Calculated properties

With r2SCAN+rVV10//rev-vdW-DF2, we obtain for elementary dissociation Al(CH3CH(CH2)CH3)3* → Al(CH3CH(CH2)CH3)2* + CH3CH(CH2)CH3* on NiAl(100) terminated by Al (remark: this method puts whole depositions too far uphill) a reaction energy (each species adsorbed separately) of -1.02 eV.

With optB88-vdW//rev-vdW-DF2, we obtain for the reaction Al(CH3)(Cp)* → Al(Cp)* + CH3* on Al-terminated Ni2Al3(10-11) (remark: this method puts whole depositions too far uphill) a reaction energy (each species adsorbed separately) of -0.36 eV.

With RPBE//rev-vdW-DF2, we obtain for *CH2CHC → *CHCHC + *H over Ir(100) (remark: not checked against measurements) a reaction energy (each species adsorbed separately) of -0.09 eV.

With r2SCAN+rVV10//rev-vdW-DF2, we obtain for the reaction Al(CH3)* → Al* + CH3* on Al-terminated D023-ZrAl3(110) (remark: this method puts whole depositions too far uphill) a reaction energy (each species adsorbed separately) of 0.23 eV.